With PBEsol, we obtain for Hf2AlC (space group R-3m) a density of states within about 0.2 eV of the Fermi level of 0.277 states/eV per atom, a mean Fermi velocity of 5.701 10⁵ m/s, a shear modulus (Hill average) of 98.22 GPa, a Young's modulus (Hill average) of 238.6 GPa, an elastic constant C11 of 302.4 GPa and an elastic constant C12 of 54.90 GPa. With HSE06, we obtain for PdCuAl2 (space group P4/mmm, tetragonal) (remark: doubtful: it includes the strain energy of another functional's geometry) a formation energy of -0.7 eV/atom. Calculations on Sr2H2BrI (space group P4mm) with PET-MAD-S 1.6+D3(BJ) (machine-learned potential) yield a volume of 24 Å³/atom. Calculations on YCu3Ge (space group P4mm, tetragonal) (fixed YPt3Ge cell) with r2SCAN+SOC yield a density of states within about 0.2 eV of the Fermi level of 0.563 states/eV per atom. With PBEsol, we obtain for Zr4SiGe3 (space group Pm, monoclinic) a formation energy of -0.9 eV/atom. Calculations on Ba2BiNbO6 (space group R-3) with r2SCAN (remark: without LO-TO splitting) yield a highest zone-center phonon of 752 cm-1. Calculations on Mo3S2SeTe3 (space group Cm, monoclinic) (at a pressure of 4 GPa) with r2SCAN+D3(BJ) yield a volume of 20 Å³/atom. With PBEsol+DMFT, we obtain for FeCo2Pd (space group P4mm) a largest lasting moment of a d shell in the paramagnet of 2.403 μB and a largest instantaneous moment of a d shell of 2.701 μB. With r2SCAN+SOC, we obtain for Mg2Y2HgAu3 (space group I4mm, tetragonal) a formation energy of -0.7 eV/atom. With rMS-RPBEl, we obtain for LaCu2Ge2 (space group I4/mmm, tetragonal) a volume of 18 Å³/atom. With HSE06, we obtain for In5N4P (space group R3m, rhombohedral) a density of states within about 0.2 eV of the Fermi level of 0.060 states/eV per atom. Calculations on VSe (space group P63/mmc, hexagonal) ((0001) biaxial strain, ε = -1.6%) with HSE06 (remark: not the ground state) yield a magnetic moment of 1.5 μB/atom. With r2SCAN+rVV10, we obtain for Mo4S3SeTe4 (space group P3m1, trigonal) ((0001) biaxial strain, ε = +0.8%) a volume of 22 Å³/atom. With SCAN+rVV10, we obtain for Be2PbS3 (space group P-3m1, trigonal) a volume of 16 Å³/atom. With HSE06, we obtain for ScAlN2 (space group R3m, rhombohedral) a calculated smallest direct gap of 4.373 eV. With LDA, we obtain for Hg5Se4Te (space group R3m, rhombohedral) (-1.2% axial strain in the [0001] direction) an energy relative to the unstrained cell of 0.634 meV/atom and a uniaxial stress, positive in tension of -0.566 GPa.